HfSnSiGeO8 in Imm2
functional: MACE-MPA-0 (machine-learned potential)
energy of mixing from Sn2SiGeO8 and Hf2SiGeO8 in the Immm structure: 5.903 meV/atom